Computed values

Task: estimate the r2SCAN+D3(BJ) result for ZnGaInO4 [R3m] (-4.5% uniaxial strain along [11-20]) (remark: without LO-TO splitting).
Answer: highest phonon wavenumber at q = 0 (without LO–TO splitting) 658 cm^-1

Q: What does r²SCAN give for Al2Hf5 [C2/m] (at 6 GPa) (remark: without LO-TO splitting)?
A: The highest phonon wavenumber at q = 0 (without LO–TO splitting) is 310 cm^-1.